formula	system	theory	remark	result
Σ13 (0001) twist grain boundary in hcp Ru	-	DFT-r2SCAN	this method missed its lab check	γ$_{GB}$ 1.15 J m⁻²; areal excess volume 0.13 Å
yttrium-doped HfO$_{2}$ in the polar Pca2_1 phase, Y on 6.25% of cation sites with compensating V_O on 1.56% of O sites	one Hf$_{30}$Y$_{2}$O$_{63}$ quasi-random supercell as a single-domain (001) film, equibiaxial strain of -3%, Voigt axes set with 1 on the long axis and 3 on the polarization vector counted from the fluorite structure	DFT-r2SCAN	not checked against measurements; functionals disagree widely	piezoelectric stress constant e33 -0.38 C/m²
decomposition of surface-bound SiH$_{2}$Cl to surface-bound SiH$_{2}$ and chlorine adatom on Ni(111)	-	rev-vdW-DF2	this method missed its lab check	barrier height from the adsorbed reactant to the transition state 0.26 eV
single-atom Ti adsorbate on free-standing puckered SnS monolayer	-	r2SCAN+rVV10	the same atoms are lower as another defect; an unsure charge correction; such values missed their lab check	transition level ε(2+/+) measured from the VBM 0.58 eV; transition level ε(2+/+) measured down from the CBM 1.29 eV; (+2/+1) charge transition level relative to the vacuum level -4.37 eV
H-saturated Si(100)-2×1 (two H per dimer, one on each Si)	band of the symmetric Si-O stretch of O bonded to C and Si (mixed with the Si-C stretch of CH2 bonded to C and Si; one mode per cell) at the reacting site after the step Si-H* + Si(nPr)(OMe)3 → Si-Si(nPr)(OMe)2* + MeOH, supercell cross-section 1.2 nm²	DFT-PBEsol	the product may have lower forms	mean bond distance of the stretching bonds 1.656 Å
amorphous ZrO$_{2}$ with one added Cu atom	mean over the most stable site of each cell	DFT-r2SCAN	not checked against measurements; a learned potential made the glass	transition level ε(2+/+) measured from the VBM 1.75 eV
fifth transition state in the aqueous cleavage of the Si-N bond of Si(NH2)2F-NHSiH3 (a cluster model of silicon nitride) by HF	3 further explicit waters, etchant at 1 mol/L, associative path; at this point: H transfer	B3LYP-D4/C-PCM	-	length of the Si–N bond to the leaving group 2.022 Å; imaginary frequency magnitude 1008 cm-1
surface decomposition of AlClI* to AlCl* + I* on the Al termination of θ-CuAl$_{2}$(001)	-	r2SCAN+rVV10//rev-vdW-DF2	this method puts whole depositions too far uphill	reaction energy with each species adsorbed separately 0.13 eV
non-crystalline InGaZnO$_{4}$ formed by cooling at 270 kelvin per picosecond	O atom (bonded to 1 Ga and 3 Zn; 2.84 Å from the defect) at interstitial H (charge +1; as a hydroxyl; nearest metals Ga at 2.3 Å, In at 2.5 Å, Ga at 2.5 Å, Zn at 2.6 Å and Ga at 2.7 Å)	HSE06 on r2SCAN geometries	such values missed their lab check; a learned potential made the glass	¹⁷O NMR quadrupolar coupling parameter C_Q -3.26 MHz
amorphous Ga2O3	Ga atom (bonded to 5 O at 1.86 to 2.08 Å), defect-free, quenched sample 4	DFT-r2SCAN	such values missed their lab check; a learned potential made the glass	C_Q (e²qQ/h) of ⁷¹Ga 7.0 MHz; electric-field-gradient (EFG) asymmetry η 0.86
bridged organosilica glass (SiCOH) with 25% CH$_{2}$ and 75% O bridges (simulated as Si$_{32}$C$_{16}$O$_{48}$H$_{32}$)	reaction Si-C + HF → Si-F + H-C of one molecule with one Si-C bond, at a typical Si–C linkage of 1.86 Å, target Si bonded to 2 O and 2 C, leaving C to 2 H and 2 Si, with Si–C–X angles of 107°, 110° and 115°	r2SCAN on r2SCAN+rVV10 geometries	not checked against measurements; the glass is a bond-switching model	energy of the molecular precursor state relative to the gas-phase molecule plus the empty glass -0.39 eV
SiOCH model surface of methylated a-SiO$_{2}$ (2.8 Si-CH$_{3}$/nm², 1.4 OH/nm²)	bis(dimethylamino)dimethylsilane adsorbed, simulation cell cross-section 1.45 nm²	transition-state theory on ωB97M-V//r2SCAN+rVV10	not checked against measurements; one patch of a glass that a learned potential made; the slab may have a lower form	molecular desorption activation energy from the local Arrhenius slope at 250 °C 0.81 eV; log10 of the rate coefficient for molecular desorption in s⁻¹ at 150 °C 8.6; log10 of the rate coefficient for molecular desorption in s⁻¹ at 250 °C 10.5; log10 of the rate coefficient for molecular desorption in s⁻¹ at 350 °C 11.7; log10 of the rate coefficient for molecular desorption in s⁻¹ at 450 °C 12.6
dissociative ionization of gaseous C$_{5}$F$_{10}$O into (CF$_{3}$)$_{2}$CFC(O)CF$_{2}$ + F⁺ + 2 e⁻ by electron impact	parent molecule: perfluoro(3-methyl-2-butanone)	r2SCAN-D4//ωB97X-D3(BJ)	-	0 K thermochemical limit for the reaction 22.08 eV
SiH$_{2}$F$_{2}$* → SiH$_{2}$F* + F* on Ni/Si-terminated NiSi(111)	-	RPBE//rev-vdW-DF2	the reactant is unbound in this method, so this means little	barrier height from the adsorbed reactant to the transition state 0.77 eV
Si/Ti-terminated Ti$_{5}$Si$_{3}$(0001) with adsorbed SiH$_{3}$F	-	detailed balance with unit sticking on rev-vdW-DF2	this method missed its lab check on binding energies; the program warned about an electronic state	log₁₀ of the desorption rate coefficient in s⁻¹ at 200 °C -9.6; log₁₀ of the desorption rate coefficient in s⁻¹ at 300 °C -5.0; log₁₀ of the desorption rate coefficient in s⁻¹ at 400 °C -1.8
Si–Cl bond scission via acid hydrolysis with H$_{3}$O⁺(aq) in the post-halogen-etch silicon model cluster SiH(SiH$_{3}$)$_{2}$–Cl	3 extra explicit H2O, [etchant] = 1 M, direct route, no adduct	DLPNO-CCSD(T)/CBS//B3LYP-D4 plus ωB97M-V/SMD solvation	this method missed its lab check; probably too high, as the hydronium must stay beside the bond	free energy of the pre-reaction complex with respect to the isolated reactants at 25 °C 39.9 kJ mol⁻¹; free energy of activation (ΔG‡) measured from the separate reactants for replacing the Si-Cl bond with Si-O at 25 °C 113.1 kJ mol⁻¹; relative free energy of the product complex (PC) at 25 °C, with the sum of the isolated reactants set to zero 70.8 kJ mol⁻¹